Computed values

HSE06 predicts that the Mo_{Hf} defect in monoclinic HfO2 (charge -1, spin 3/2, about C1 symmetry, nucleus: Mo with 6 O at 2.02 to 2.24 Å, part of the defect and with the most spin) (remark: transition-metal guests' couplings missed their lab check; the orbital term is left out, and may be large) has a smallest-magnitude principal component of the molybdenum-95 hyperfine interaction of 90.1 MHz, a middle-magnitude principal component of the molybdenum-95 hyperfine interaction of 94.8 MHz, a ⁹⁵Mo HFC tensor principal component (largest in magnitude) of 98.2 MHz and a core spin-polarisation contribution to A_iso(⁹⁵Mo) of 17.0 MHz.